Computed values

DFT-LDA run on ordered W0.5Mo0.5O3, 2D form, +0.8% biaxial strain in its plane (remark: doubtful) finished: ionization potential (IP) = 8.31 eV
r2SCAN meta-GGA run on CdBr2 (cadmium(II) bromide), 2D form, -1% uniaxial strain in its plane, at right angles to a shortest lattice vector finished: ionization potential (IP) = 7.59 eV
HSE06 hybrid DFT run on MgCl2 (magnesium dichloride), 2D form, +0.5% biaxial strain in its plane finished: ionization potential (IP) = 9.25 eV
GGA-PBEsol run on ordered PbSe0.5Te0.5, 2D form, on the lattice of Sn2SeTe (remark: doubtful) finished: ionization potential (IP) = 4.24 eV
SCAN run on SnS2 (tin(IV) sulfide), 2D form, +3% biaxial strain in its plane finished: ionization potential (IP) = 7.32 eV
DFT-LDA run on In2Si2P3Br3, 2D form, on the lattice of Al2Si2P3Br3 (remark: doubtful) finished: ionization potential (IP) = 5.54 eV
HSEsol run on ScGeBiTe4, 2D form, +1.5% biaxial strain in its plane (remark: doubtful) finished: ionization potential (IP) = 6.29 eV
DFT-LDA run on WSSe, 2D form (remark: doubtful) finished: ionization potential (IP) = 6.03 eV
r2SCAN meta-GGA run on GeBiGaTe4, sheet (remark: doubtful) finished: ionization potential (IP) = 4.83 eV
r2SCAN meta-GGA run on W2S2SeTe, 2D form (remark: doubtful) finished: ionization potential (IP) = 5.63 eV
HSE06 hybrid DFT run on Sn2ZrS6, 2D form finished: ionization potential (IP) = 7.33 eV
r2SCAN+D3(BJ) run on TiSn3Se8, 2D form, -0.75% uniaxial strain in its plane, at right angles to a shortest lattice vector finished: ionization potential (IP) = 6.05 eV
r2SCAN meta-GGA run on InTe (indium monotelluride), 2D form, on the lattice of InSe finished: ionization potential (IP) = 5.14 eV
WC run on WMo2S6, sheet, +4.5% biaxial strain in its plane finished: ionization potential (IP) = 5.65 eV
AM05 run on AgP2BiSe6, 2D form finished: ionization potential (IP) = 5.40 eV
GGA-PBEsol run on As5P, 2D form, +0.75% biaxial strain in its plane (remark: doubtful) finished: ionization potential (IP) = 4.13 eV
GGA-PBEsol run on Sb2S3 (antimony sulfide), 2D form, -0.8% uniaxial strain along a shortest lattice vector finished: ionization potential (IP) = 5.35 eV
WC run on GaB3N2P2, 2D form finished: ionization potential (IP) = 5.21 eV
AM05 run on AgAs2BiSe6, 2D form (remark: doubtful) finished: ionization potential (IP) = 5.59 eV
DFT-LDA run on CdSnSeTe, 2D form (remark: doubtful) finished: ionization potential (IP) = 4.69 eV
LAK run on Sn2SeTe, sheet (remark: doubtful: it relaxed to a cell whose proportions differ from the given one's by over 8%) finished: ionization potential (IP) = 4.69 eV
rev-vdW-DF2 run on CrAsS4, 2D form, on the lattice of CrPS4 finished: ionization potential (IP) = 5.77 eV
LAK run on ScSb3Se4Te2, 2D form, +1% uniaxial strain in its plane, at right angles to a shortest lattice vector (remark: doubtful) finished: ionization potential (IP) = 5.80 eV
PBEsol+U run on AmOCl, sheet finished: ionization potential (IP) = 6.21 eV